| Crystal | Symmetry | Theory | Result |
|---|---|---|---|
| YPt3 | P63/mmc | r2SCAN | average QTAIM atomic volume of Y 12.3 Å^3; average QTAIM atomic volume of Pt 18.9 Å^3 |
| C14H12CuN6O2S2 | P-1 | HSE06 | calculated direct gap Eg^dir 2.96 eV |
| La2IrPt3Ga4 | P-4m2 | r2SCAN | E_f -1.03 eV/atom |
| AcScMoO6 | P312 | r2SCAN | Vzz at the Mo nucleus -0.74 ×10²¹ V/m²; ηQ(Mo) 0.00; magnitude of CQ(Mo) 0.392 MHz; highest zero-field quadrupole resonance frequency of the Mo nuclei 0.118 MHz; Vzz at the O nucleus -1.59 ×10²¹ V/m²; ηQ(O) 0.93 |
| Sr2CaWO6 | Fm-3m | r2SCAN | E_f -2.99 eV/atom |
| CaAg2Al2 | P4/nmm | r2SCAN | average QTAIM atomic volume of Ca 14.8 Å^3; average QTAIM atomic volume of Ag 29.9 Å^3; average QTAIM atomic volume of Al 14.3 Å^3 |
| SrPbTe2 | P4/mmm | r²SCAN+rVV10 shifted to the HSE06 gap | calculated onset–gap separation (E_onset − E_gap) 0.14 eV; direct-transition absorption onset at α = 10 × 10⁴ cm⁻¹ 1.97 eV; α_direct at λ = 589 nm 22 per μm; maximum theoretical PV efficiency for a 0.5-micrometer-thick absorber (direct absorption only) 27.3 % |
| Y3Mg2Au3 | P6_3/mcm | r2SCAN | volume-normalised absorption cross-section of a small spherical particle in water over 400–700 nm 25 μm²/μm³; volume-normalised absorption cross-section of a small spherical particle in water over 700–1350 nm 5.2 μm²/μm³ |